Calculated properties

At the RPBE-D3//r2SCAN+rVV10 level, HCHO adsorbed on α-cristobalite SiO2(101) with 2.4 OSiMe3 and 2.4 OH per nm² (coverage 0.61 per nm², intact) (remark: not checked against measurements; distant slab atoms move, so it may depend on the cell's size; one of several forms of this termination; at best metastable, as a reacted form is lower in r2SCAN+rVV10) shows an adsorption energy (negative if bound) of -0.47 eV.
According to harmonic transition-state theory on r2SCAN+rVV10//rev-vdW-DF2, the surface reaction Al(N(CH₃)₂)_ad → Al_ad + N(CH₃)₂_ad on the (110) facet of Mo (remark: the same calculation in rev-vdW-DF2 missed its lab check on barriers) has a log10(k1/s⁻¹), forward step, T = 200 °C of 6.3, a log10(k1/s⁻¹), forward step, T = 300 °C of 7.5, a log10(k1/s⁻¹), forward step, T = 400 °C of 8.3 and a 300 °C reverse rate constant per site at unit coverages, log10(k/s⁻¹) of 6.2.
According to optB88-vdW//r2SCAN+rVV10, the reaction Mo(CO)6 → Mo(CO)5* + CO* at a full inhibitor layer of butyl(dimethylamino)dimethylsilane (bound by SiMe2(nBu)(NMe2) → SiC8H20N* + ½ H2; 2.0 per nm²), less one molecule per cell, on bare W(110) (1.48 nm² cell) (remark: not checked against measurements; from a constrained structure, not a true saddle) has a TS energy relative to separated reactants of -4.52 eV and a change in transition-state energy due to the inhibitor (inhibited − uninhibited, most favorable site on each) of -0.02 eV.
According to HISS, Pd on Si's site in 4H-SiC (space group P63mc) (on the hexagonal site of Si, net spin 2 μB at charge 0 and 3 μB at charge -1) (remark: this method missed its lab check) has a trap level Et − Ev (0/1-) of 1.69 eV and a trap depth Ec − Et (0/1-) of 1.99 eV.
According to ωB97M-V/SMD//B3LYP-D4 with no outer waters, the aqueous conversion of [Ag(C3H4N2)(H2O)2]⁺ (T-shaped, singlet, ligand bound by 1 ring N, protonated at ring N) to [Ag(C3H4N2)(H2O)]⁺ (linear, singlet, ligand bound by 1 ring N, protonated at ring N) (balanced by liquid water; ligand, in any protonation state: imidazole) (remark: not checked against measurements) has a ΔG°(25 °C) of -7.9 kJ/mol.
According to r2SCAN on r2SCAN+rVV10 geometries, a C atom (in a molecule with no bond to the surface; bonded to 2 O and C) of intact adsorbed CF3COOH on a-Al₂O₃ (7.2 OH/nm²) (surface coverage 0.90 nm⁻²) (remark: one small patch, and a learned potential made the glass; the surface is metastable, as it has a lower form; at best metastable, as a reacted form is lower; less sure, as electrons probably drifted into a level that the hole pulls down) has a C Bader charge (core-hole state, incl. hole charge) of 0.60 e and a change in adsorbate Bader electron population from the ground state to the core-hole state (overestimates electron transfer) of 0.26.
According to LDA, the polar Pca2₁ phase of HfO₂ with 3.12 cat.% Ba and compensating vacancies on 1.56% of O sites (ε = -3% (biaxial), (001) film, Hf₃₁BaO₆₃ SQS supercell, uniform P reversal, oxygen moving across the cation planes via a Pbcm structure) (remark: the same calculation in r2SCAN+rVV10 missed its lab check; real films switch at far lower fields) has a homogeneous-switching coercive field from the path's steepest slope, forward of 24.4 MV/cm and an intrinsic coercive field from the maximum slope of the switching path, backward of 20.2 MV/cm.
At the optB88-vdW//rev-vdW-DF2 level, an adlayer of Me-amd on Ru(10-15) (1.35 nm² cell, Me-amd: N,N'-dimethylacetamidinate) (remark: not checked against measurements; at best metastable in rev-vdW-DF2; a forced packing, past saturation) shows a coverage-dependent average formation energy per adsorbate, θ = 5.9 nm⁻², relative to CH₄, NH₃ and H₂ in the gas phase of 4.93 eV.
According to optB88-vdW//rev-vdW-DF2, N₂ on Ir(111) with 7.8 preadsorbed NH per nm² (surface cell area 1.03 nm²) (remark: the same calculation in rev-vdW-DF2 missed its lab check on clean surfaces; the layer rearranges into a higher form than its reference, and a lower one may exist) has an adsorption energy E_ads (negative = bound) of -0.41 eV and a ΔE_ads relative to the clean surface (positive = weaker adsorption) of 0.19 eV.
At the one-shot HSE06 on r2SCAN+rVV10 orbitals and geometries level, a vacuum-separated HfO₂ (010) slab containing 5 cation planes and constructed from the antipolar orthorhombic structure (space group Pbca) (indexed with a = 10.0 Å, b = 5.2 Å, c = 5.0 Å, no adsorbates) (remark: this method missed its lab check; the k-mesh can miss a band edge) shows an ionisation energy I from bulk Ev (mean of top and bottom faces) of 10.05 eV.
According to B2GP-PLYP-D3(BJ)//ωB97X-D3(BJ), the gas-phase dissociative electron attachment e⁻ + MoO2Cl2(SMe2) → MoO2Cl(SMe2)⁻ + Cl (remark: not checked against measurements) has a thermochemical threshold at 0 K of 2.08 eV.
At the HSE06 on r2SCAN geometries level, a Ga atom (bonded to 4 O at 1.82 to 1.88 Å) (the higher in coupling of 2 such) in low-density amorphous InGaZnO₄ (5.24 g/cm³) (no defects, quench #3) (remark: such values missed their lab check; a learned potential made the glass) shows a quadrupole interaction constant C_Q of the ⁷¹Ga nucleus of 16.4 MHz.
At the ωB97M-V/SMD//B3LYP-D4 level, Ge-H bond cleavage in GeH(SiH₃)F-H (a cluster model of SiGe) by F⁻ in aqueous solution (associative attack at 1 molar etchant, with 3 more water molecules included explicitly) (remark: this method missed its lab check) shows an electronic energy of the entrance-channel complex relative to the separated-reactant asymptote of -25.4 kJ/mol, an electronic energy of the first transition state (Ge–O bond formation with 2 hydrogen transfers) with respect to the isolated reactants of 8.1 kJ/mol, a ΔE_elec of the intermediate (adduct) vs. separated reactants of -14.3 kJ/mol, an electronic energy of the second transition state relative to the separated reactants (Ge-F forms, Ge-H breaks and 2 H transfers) of 98.3 kJ/mol and a ΔE_elec of the product complex vs. separated reactants of -48.5 kJ/mol.
According to r2SCAN+rVV10, Gd-substituted wurtzite AlN (41.7% cation-site substitution) (cell relaxed to zero stress, single Al₂₈Gd₂₀N₄₈ SQS, lowest-energy polarization inversion path found with no imposed uniformity, 48 f.u.) (remark: not checked against measurements) has an energy barrier for polarization reversal of 32.6 meV per formula unit.
At the PBEsol ΔSCF on r2SCAN+rVV10 geometries level, an O atom (bonded to C and Hf, and to Si of the surface) of intact adsorbed Hf(OMe)4 on amorphous Si3N4 with 4.3 NH2 and 4.3 NH per nm² (coverage 0.86 per nm²) (remark: its lab check passed, but had no case like this; one small patch, and a learned potential made the glass; the surface is metastable, as it has a lower form) shows an EB(O 1s) (adsorbate-free surface E_vac = 0, calibrated to one experimental line) of 536.17 eV.
At the r2SCAN+rVV10 on r2SCAN geometries level, a single Na interstitial in borosilicate glass containing four B per 15 Si atoms (Fermi level in the centre of the gap) (remark: not checked against measurements; the glass is a bond-switching model) shows a ground-state charge state of 1 e.